Calculations on Ga4AlNAs4 [R3m] with MACE-MPA-0 (machine-learned potential) yield a formation energy of -0.27 eV/atom. Calculations on YTiGe [P4/nmm] with r²SCAN yield a formation energy of -0.80 eV/atom. With PBEsol, we obtain for Cd2HgZnSe4 [P-4m2] a formation energy of -0.48 eV/atom. Calculations on Ba2InBiO6 [Fm-3m] with vdW-DF2 yield a formation energy of -2.15 eV/atom. With HSE06, we obtain for ScB2C2 [I4/mcm] a formation energy of -0.43 eV/atom. Calculations on BeMg3Te2S2 [Cm] with SevenNet-l3i5 (machine-learned potential) yield a formation energy of -0.94 eV/atom. With r²SCAN+SOC, we obtain for Y2C [P-3m1] a formation energy of -0.44 eV/atom. With SG4, we obtain for BeZn3Se4 [I-42m] a formation energy of -0.65 eV/atom. Calculations on Ba2Pd2SiGe5 [Amm2] with r²SCAN yield a formation energy of -0.57 eV/atom. Calculations on RbKO6 [C2/m] with r²SCAN yield a formation energy of -0.60 eV/atom. Calculations on In7N2P5 [R3m] with OFR2 (remark: doubtful: it includes the strain energy of another functional's geometry) yield a formation energy of -0.14 eV/atom. Calculations on SbF3 [Cmcm] with PBEsol yield a formation energy of -2.25 eV/atom. Measurements on SbF3 (orthorhombic, Ama2) find a formation enthalpy of -915.5 kJ/mol (298 K). Calculations on CdGaF6 [R-3] with LDA (remark: doubtful: it includes the strain energy of another functional's geometry) yield a formation energy of -2.19 eV/atom. Calculations on V3PtS3Se5 [P3m1] with vdW-DF2 yield a formation energy of -0.65 eV/atom. With HSE06, we obtain for ZnAs2 [I4122] (remark: doubtful: it includes the strain energy of another functional's geometry) a formation energy of -0.17 eV/atom. In the lab, ZnAs2 (P21/c) shows a formation enthalpy of -7.6 kcal/mol, or -0.11 eV/atom (298 K). Calculations on ScLaAl2Si2 [P-3m1] with PBEsol yield a formation energy of -0.58 eV/atom. With HSE06, we obtain for NaPS2 [R3m] a formation energy of -0.32 eV/atom. With PET-OMat-S (machine-learned potential), we obtain for TiTaN2 [Pmmn] a formation energy of -1.43 eV/atom. Calculations on cuprous oxide [Fd-3m] with HSE06 (remark: doubtful: it includes the strain energy of another functional's geometry) yield a formation energy of -0.42 eV/atom. In the lab, Cu2O (cubic, Pn-3m) shows a formation enthalpy of -168.6 kJ/mol. With SCAN, we obtain for Li2YLuS4 [I-4m2] a formation energy of -2.11 eV/atom. Calculations on Na2LiP [P6_3/mmc] with HSE06 yield a formation energy of -0.51 eV/atom. With HSE06, we obtain for RuCo3 [R-3m] a formation energy of -0.05 eV/atom. With RPA@r²SCAN, we obtain for NaLiSnF6 [P312] a formation energy of -2.89 eV/atom. With SCAN, we obtain for Pd3B [P6_322] a formation energy of -0.29 eV/atom.